Simulation summary

DD-r2SCAN gives Sc on Hf's site next to a vacancy of O in HfZrO4 (space group Pc) (on the O site with 2 Hf + 1 Zr neighbours at a mean 2.11 Å, net spin 0 μB at charge +1 and 1 μB at charge 0) (remark: the host also self-traps holes; such values missed their lab check) an emission bandwidth at 0 K for hole capture by a center of charge 0 of 0.53 eV.

LDA predicts that an antiparallel CdCl2/ZrSe2 heterobilayer with AbC BaC stacking (CdCl2 on top) (site order bottom to top, uppercase = anion, coherently strained layers) (remark: not checked against measurements) has a VBM relative to the vacuum level above of -5.650 eV and a conduction band edge with respect to the vacuum level above the slab of -5.367 eV.